DFT results

Task: estimate the r²SCAN result for TiVMo4 (C2/m).
Answer: elastic constant C11 362 GPa, elastic constant C12 136 GPa, elastic constant C13 156 GPa, elastic constant C22 412 GPa, elastic constant C23 134 GPa and elastic constant C33 389 GPa

Task: estimate the r²SCAN result for WAlB MAB phase.
Answer: elastic constant C11 388 GPa, elastic constant C12 162 GPa, elastic constant C13 192 GPa, elastic constant C22 391 GPa, elastic constant C23 147 GPa and elastic constant C33 431 GPa

Task: estimate the r2SCAN+rVV10 result for Ca4AsNTe (Cmcm).
Answer: elastic constant C44 29.2 GPa, elastic constant C55 53.0 GPa and elastic constant C66 30.4 GPa

Q: What does r²SCAN give for ZnSiAsP (I212121)?
A: The elastic constant C11 is 135 GPa, the elastic constant C12 is 56.9 GPa, the elastic constant C13 is 61.7 GPa, the elastic constant C22 is 135 GPa, the elastic constant C23 is 61.7 GPa and the elastic constant C33 is 133 GPa.